bare InP(110), O atom (bonded to O, and to In of the surface) of intact adsorbed O2, coverage 0.68 per nm² by PBEsol ΔSCF on r²SCAN+rVV10 geometries (remark: its lab check passed, but had no case like this; a bond of the surface opens; less sure, as electrons probably drifted into a level that the hole pulls down) → E_B(O 1s) (adsorbate-free surface E_vac = 0, calibrated to one experimental line) 535.87 eV
hydroxylated m-ZrO2(001) slab with 7.5 bridge-bonded OH per nm² of surface, surface O atom (bonded to 2 Zr, and to Zr of the adsorbate; 0.7 Å below the adsorbate-free surface's top heavy atom; one of 2 alike) beside the adsorbed product of the step O-H* + Zr(NMe2)4 → O-Zr(NMe2)3* + HNMe2, at a coverage of 0.93/nm² by r²SCAN ΔSCF on r²SCAN+rVV10 geometries (remark: its lab check passed, but had no case like this; the product may have lower forms) → E_B(O 1s) (adsorbate-free surface E_vac = 0, calibrated to one experimental line) 534.60 eV, O 1s core-level shift with respect to the substrate line -0.43 eV, initial-state term of ΔE_B(O 1s) relative to the substrate line -0.46 eV, O 1s core-level shift from the substrate line (final-state part only) 0.03 eV
In2O3(111) (bixbyite, clean surface), surface O atom (bonded to H and 3 In; 0.1 Å above the adsorbate-free surface's top heavy atom) beside reacted H2O2 (split into HO2 (on In) and H (on O)), at a coverage of 0.56/nm² by r²SCAN ΔSCF on r²SCAN+rVV10 geometries (remark: other products may be lower) → E_B(O 1s) (adsorbate-free surface E_vac = 0, calibrated to one experimental line) 537.15 eV, O 1s core-level shift with respect to the substrate line 2.21 eV, initial-state term of ΔE_B(O 1s) relative to the substrate line 1.05 eV, O 1s core-level shift from the substrate line (final-state part only) 1.16 eV
hydroxylated anatase TiO2(001) surface (4.7 terminal OH/nm²), surface O atom (bonded to H and 2 Ti; 1.3 Å below the adsorbate-free surface's top heavy atom) beside intact adsorbed Si(nPr)Cl3, at a coverage of 0.78/nm² by r²SCAN ΔSCF on r²SCAN+rVV10 geometries (remark: its lab check passed, but had no case like this; the real surface's full reconstruction is left out) → E_B(O 1s) (adsorbate-free surface E_vac = 0, calibrated to one experimental line) 536.93 eV, O 1s core-level shift with respect to the substrate line 1.28 eV, initial-state term of ΔE_B(O 1s) relative to the substrate line 0.26 eV, O 1s core-level shift from the substrate line (final-state part only) 1.02 eV
clean monoclinic HfO2(-111) slab, O atom (bonded to C, and to Hf of the surface; O-C 1.27 Å, O-surface Hf 2.17 Å) of intact adsorbed W(CO)6, at a coverage of 0.76/nm² by PBEsol ΔSCF on r²SCAN+rVV10 geometries (remark: its lab check passed, but had no case like this) → E_B(O 1s) (adsorbate-free surface E_vac = 0, calibrated to one experimental line) 536.58 eV, O 1s core-level shift with respect to the substrate line 0.92 eV
β-Si3N4(0001) with 6.0 OH and 6.0 NH per nm², surface O atom (bonded to Si, and to Si of the adsorbate; accepting an H bond from N; level with the adsorbate-free surface's top heavy atom) beside intact adsorbed Si2Cl6, coverage 0.67 per nm² by PBEsol ΔSCF on r²SCAN+rVV10 geometries (remark: its lab check passed, but had no case like this; the surface is metastable, as it has a lower form; partly dissociated, with a bond stretched by over 18%; a bond of the surface opens) → E_B(O 1s) (adsorbate-free surface E_vac = 0, calibrated to one experimental line) 537.68 eV
Mo(110) with half a monolayer of O adsorbed at three-fold hollows in a (2×1) pattern, O atom (bonded to C and Si, and to Mo of the surface; one of 2 alike) of intact adsorbed Si(OEt)4, at a coverage of 0.89/nm² by RPBE ΔSCF on r²SCAN+rVV10 geometries (remark: its lab check passed, but had no case like this; at best metastable, as a reacted form is lower) → O 1s binding energy (referenced to the Fermi level, calibrated to one measured line) 532.69 eV
(0001) face of wurtzite-structure ZnO after hydroxylation, carrying 5.6 OH bridges per nm², surface O atom (bonded to H and 2 Zn; donating an H bond to O; 0.1 Å above the adsorbate-free surface's top heavy atom) beside intact adsorbed C2H4, at a coverage of 0.92/nm² by r²SCAN ΔSCF on r²SCAN+rVV10 geometries (remark: the slab has an unscreened polarization field; the slab's own field lowers the top's lines by roughly 0.2 eV against the substrate's; a bond of the surface opens) → E_B(O 1s) (adsorbate-free surface E_vac = 0, calibrated to one experimental line) 533.84 eV, O 1s core-level shift with respect to the substrate line 0.56 eV, initial-state term of ΔE_B(O 1s) relative to the substrate line -0.36 eV
hydroxylated hexagonal La2O3(0001), with 10.0 OH per nm², surface O atom (bonded to H and 2 La, and to C of the adsorbate; donating an H bond to O; 0.1 Å above the adsorbate-free surface's top heavy atom) beside intact adsorbed HCOOH, coverage 0.83 per nm² by r²SCAN ΔSCF on r²SCAN+rVV10 geometries (remark: its lab check passed, but had no case like this; one of several forms of this termination; the surface is metastable, as it has a lower form; at best metastable, as a reacted form is lower; a bond of the surface opens; a little less sure, as it converged slowly) → E_B(O 1s) (adsorbate-free surface E_vac = 0, calibrated to one experimental line) 536.15 eV
Ru(0001) with a quarter monolayer of atomic oxygen adsorbed at hcp hollows in a (2×2) arrangement, O atom (bonded to N) of intact adsorbed Co(CO)3(NO), at a coverage of 0.99/nm² by r²SCAN ΔSCF on r²SCAN+rVV10 geometries (remark: its lab check passed, but had no case like this) → O 1s binding energy (referenced to the Fermi level, calibrated to one measured line) 532.58 eV
hydroxylated α-cristobalite SiO2(101) (single silanols, 4.9 OH/nm²), surface O atom (bonded to Si, and to Al of the adsorbate; 0.4 Å below the adsorbate-free surface's top heavy atom; one of 2 alike) beside the adsorbed product of the step O-H* + O-AlCl2* → (O)2AlCl* + HCl (earlier: AlCl3 monomer binds at O-H and loses Cl as HCl), at a coverage of 0.61/nm² by PBEsol ΔSCF on r²SCAN+rVV10 geometries (remark: its lab check passed, but had no case like this; the product may have lower forms) → E_B(O 1s) (adsorbate-free surface E_vac = 0, calibrated to one experimental line) 537.14 eV, O 1s core-level shift with respect to the substrate line -0.80 eV
amorphous Al2O3 surface at a coverage of 7.2 OH per nm², surface O atom (bonded to H and 2 Al; donating an H bond to O; 2.5 Å below the adsorbate-free surface's top heavy atom) beside the adsorbed product of the step O-H* + Si2Cl6 → O-Si(SiCl3)Cl2* + HCl (SiCl3 = trichlorosilyl), at a coverage of 0.90/nm² by r²SCAN ΔSCF on r²SCAN+rVV10 geometries (remark: its lab check passed, but had no case like this; one small patch, and a learned potential made the glass; the surface is metastable, as it has a lower form; the product may have lower forms) → E_B(O 1s) (adsorbate-free surface E_vac = 0, calibrated to one experimental line) 537.66 eV, O 1s core-level shift with respect to the substrate line 1.63 eV, initial-state term of ΔE_B(O 1s) relative to the substrate line 1.24 eV, O 1s core-level shift from the substrate line (final-state part only) 0.39 eV
bare MgO(100), O atom (bonded to H and C, and to Mg of the surface; donating an H bond to O) of intact adsorbed iPrOH, coverage 0.71 per nm² by PBEsol ΔSCF on r²SCAN+rVV10 geometries → E_B(O 1s) (adsorbate-free surface E_vac = 0, calibrated to one experimental line) 537.15 eV, O 1s core-level shift with respect to the substrate line 3.11 eV
bare Cu(100) slab, O atom (bonded to 4 Cu of the surface) of reacted N2O (split into N2 (on Cu) and O (on Cu)), at a coverage of 0.99/nm² by PBEsol ΔSCF on r²SCAN+rVV10 geometries (remark: other products may be lower) → O 1s binding energy (referenced to the Fermi level, calibrated to one measured line) 529.59 eV
pristine β-Ga2O3(010), surface O atom (bonded to 3 Ga; level with the adsorbate-free surface's top heavy atom) beside reacted Si2Cl6 (split into Cl4Si2 (on O) and 2 × Cl (on Ga)), at a coverage of 0.73/nm² by HSE06 ΔSCF on r²SCAN+rVV10 geometries (remark: its lab check passed, but had no case like this; the surface is metastable, as it has a lower form; other products may be lower) → E_B(O 1s) (adsorbate-free surface E_vac = 0, calibrated to one experimental line) 536.43 eV, O 1s core-level shift with respect to the substrate line 0.14 eV
Si(100)-(2×1), with one NH2 and one H on each dimer, and every NH2 on the same side of the row, O atom (in CH2O2; bonded to C, and to Si of the surface) of reacted HCOOH (inserted into a surface Si-Si bond), coverage 0.85 per nm² by r²SCAN ΔSCF on r²SCAN+rVV10 geometries (remark: other products may be lower) → E_B(O 1s) (adsorbate-free surface E_vac = 0, calibrated to one experimental line) 535.93 eV
(111) surface of iridium with 25% of its fcc hollows occupied by oxygen in a 2×2 superstructure, surface O atom (bonded to 3 Ir, and to Al of the adsorbate; 0.1 Å above the adsorbate-free surface's top heavy atom) beside intact adsorbed AlMeCl2, at a coverage of 0.98/nm² by RPBE ΔSCF on r²SCAN+rVV10 geometries (remark: its lab check passed, but had no case like this; at best metastable, as a reacted form is lower) → O 1s binding energy (referenced to the Fermi level, calibrated to one measured line) 530.57 eV
bare Pt(111) slab, O atom (in C5MoO5; bonded to C and Mo) of reacted Mo(CO)6 (split into C5MoO5 (on Pt) and CO (on Pt)), at a coverage of 0.94/nm² by r²SCAN ΔSCF on r²SCAN+rVV10 geometries (remark: its lab check passed, but had no case like this; other products may be lower) → O 1s binding energy (referenced to the Fermi level, calibrated to one measured line) 530.82 eV